[HSE06] Ba4O9Ta2 [P63/m], P at the O position (4-fold site), 1-in-18 replacement: computed largest spacing between adjacent energy levels near the Fermi level = 2.018 eV, computed E_gap (HOMO-LUMO) = 1.420 eV, total spin magnetic moment of the cell = 1 μ_B
[r2SCAN] Ba3Fe2InO9 [P-3m1], Ga at the Fe position, 1-in-4 replacement: N(E) within ~0.4 eV of EF = 0.329 states/eV per atom, spin polarization near the Fermi level = -19.88 %, total spin magnetic moment of the cell = 9.796 μ_B, maximum local spin moment = 2.800 μ_B
[PBEsol] AlLa2Ni4P3 [P-4m2], neutral antisite Al on the P sublattice (4-fold site), relative to the pure elements, supercell of 30 atoms: ΔEf = 0.78 eV
[PET-OMat-S (machine-learned potential)] Pd4Sc5Zn [P4/mmm], (110) surface plane, 9.2 Å thick film: γ_surf = 1.12 J/m2
[LDA] HgTeSe2, Sb substituting for Se in a sheet, 1 in 24 (remark: doubtful): work function Φ = 5.49 eV
[HSE06] cubic perovskite silver tantalate: unit cell dimension a = 3.957 Å, density ρ = 9.025 g cm⁻³, mean nearest-neighbor separation = 2.143 Å, average distance from Ta to its 6 nearest neighbors = 1.979 Å [measured: AgTaO3 (perovskite type): density = 9.244 g/cm³ (X-ray cell volume)]
[MVS] α-PbO [P4/nmm], Lu substituting for Pb, 1 in 16: total spin magnetic moment of the cell = 0.996 μ_B, maximum local spin moment = 0.104 μ_B
[BEEF-vdW] Ag3Pt2 [R-3m], Zn at the Ag position (next to 6 Ag and 6 Pt), 1-in-21 replacement (remark: doubtful: it includes the strain energy of another functional's geometry): substitution energy = -0.67 eV
[PBEsol] Au2GaZr, (110)-cut slab, approx. thickness 9 Å, Pd instead of the outermost Au: mean nearest-neighbor separation = 2.682 Å, geometric thickness (center to center of the outermost atoms) = 6.971 Å, dNN between a substituted site and the rest of the film = 2.609 Å
[HISS] Fe4Ni5, (100)-cut slab, approx. thickness: 11 Å, orientation: {110} (parent cubic basis) (remark: doubtful: the run may have ended in a false, metastable or unconverged electronic or spin state): N(E) within ~0.2 eV of EF = 0.156 states/eV per atom, spin polarization near the Fermi level = 13.27 %
[r2SCAN] rock-salt burnt lime [Fm-3m], In at the Ca position, 1-in-27 replacement: total spin magnetic moment of the cell = 1 μ_B, maximum local spin moment = 0.275 μ_B
[HSE06] O2Sc2Sn [I4/mmm], (100) surface plane, 5.3 Å thick film: work function Φ = 3.57 eV
[r2SCAN+D3(BJ)] S2Se8Sn5 [C2/m], ultrathin sheet, 2-layer-thick film: energy of cleavage = 0.31 J/m2
[HSE06] FeIK2O6 [Fm-3m], neutral missing O atom, periodic cell with 40 atoms (remark: not the ground state): computed largest spacing between adjacent energy levels near the Fermi level = 1.117 eV, computed E_gap (HOMO-LUMO) = 1.117 eV, total spin magnetic moment of the cell = 20 μ_B, maximum local spin moment = 4.228 μ_B
[optB88-vdW] Al3B2GaP6 [C2], neutral interstitial Cu, periodic cell with 36 atoms: computed largest spacing between adjacent energy levels near the Fermi level = 0.726 eV, computed E_gap (HOMO-LUMO) = 0.000 eV
[PBEsol] Ti3Ta3GeSi2 [P-62m]: bulk modulus = 188 GPa
[LDA] PbS4Sn3 [Pm]: direction-averaged hole mass mh (harmonic mean) = 0.170 m₀
[r2SCAN] Co3Ni [Pm-3m], (111) surface plane, 10.0 Å thick film: N(E) within ~0.2 eV of EF = 0.836 states/eV per atom, maximum local spin moment = 1.985 μ_B
[PBEsol] Bi3SSc5 [P63/mcm], W at the Bi position, W doping level: 5.56%: N(E) within ~0.4 eV of EF = 0.738 states/eV per atom
[PBE0] trigonal GST147, Nb at the Sb position (site 2 of 2), 1-in-16 replacement (remark: doubtful): computed E_gap (HOMO-LUMO) = 0.811 eV
[HSE06] Ca2MgS3 [Immm], (001) surface plane, 11.6 Å thick film: γ_surf = 0.92 J/m2
[HSE06] N4NbTa2V [P-6m2], (11-20) surface plane, 5.8 Å thick film (remark: doubtful): work function Φ = 4.24 eV
[rev-vdW-DF2] Hf2ZrTiSe8 [P2], sheet, 1 layer: conduction band minimum below the vacuum level = 5.41 eV
[LDA] AgNaS4SnZn [I-4]: bulk modulus = 56 GPa